First-principles data

## tetragonal iridium palladium germanide IrPdGe (P4/nmm), Ni_Pd center, 1 out of 8
MACE-MPA-0 (machine-learned potential) results
substitutional energy: 0.63 eV

## K2H4PN (Pm), Ba substituting for K (14-fold site), 1 in 8
LDA results
remark: doubtful: it includes the strain energy of another functional's geometry
substitutional energy: -0.35 eV

## SiGe5N8 (Pm), C substituting for N (site 4 of 8), 1 in 16
PBEsol+D3 results
remark: doubtful: it includes the strain energy of another functional's geometry
substitutional energy: 3.17 eV

## W2SSe3 (P3m1), V substituting for W (next to 3 S and 3 Se), 1 in 8
PET-OMat-S (machine-learned potential) results
remark: doubtful: it includes the strain energy of another functional's geometry
substitutional energy: -0.50 eV

## tetragonal Al3In intermetallic (I4/mmm), Sn_Al center (site 2 of 2), 1 out of 24
PET-MAD-S 1.6 (machine-learned potential) results
substitutional energy: 0.53 eV

## vacancy-ordered double perovskite cesium hexachlorotellurate (Fm-3m), Bi_Te center, 1 out of 4
PET-OMat-S (machine-learned potential) results
substitutional energy: -0.71 eV

## cubic hafnium cobalt iridium antimonide Hf4CoIr3Sb4 (P-43m), Bi_Sb center, 1 out of 8
r2SCAN results
substitutional energy: 1.09 eV

## trigonal W4S5Te3 (P3m1), Ta_W center (site 4 of 4), 1 out of 12
PET-OMat-S+D3(BJ) (machine-learned potential) results
substitutional energy: -1.15 eV

## orthorhombic Ti2HfCN2 (Imm2), Pb_Ti center (site 2 of 2), 1 out of 10
r2SCAN+rVV10 results
remark: doubtful: it includes the strain energy of another functional's geometry
substitutional energy: 8.33 eV

## wurtzite cadmium(II) sulfide (P6_3mc), Au_Cd center, 1 out of 18
r2SCAN results
substitutional energy: 2.86 eV

## rhombohedral tin arsenide Sn4As3 (R-3m), Ga_Sn center (3-fold site), 1 out of 16
PBE results
substitutional energy: 0.12 eV

## trigonal CdZnSSe (P3m1), In_Cd center (next to 1 S and 3 Se), 1 out of 8
PBE results
substitutional energy: 0.83 eV

## tetragonal sodium tetrafluoroaurate (I4/mcm), Sn_Au center, 1 out of 4
LDA results
remark: doubtful: it includes the strain energy of another functional's geometry
substitutional energy: -5.95 eV

## tetragonal magnesium antimonate (P4_2/mnm), F_O center (site 1 of 2), 1 out of 24
PBE results
remark: doubtful: it includes the strain energy of another functional's geometry
substitutional energy: -0.83 eV

## InAlTe3 (R-3), Sn substituting for Al, 1 in 6
PBE+D3 results
remark: doubtful: it includes the strain energy of another functional's geometry
substitutional energy: 0.89 eV

## cubic Zn4SO3 (P-43m), N_O center, 1 out of 12
SevenNet-l3i5 (machine-learned potential) results
substitutional energy: 3.94 eV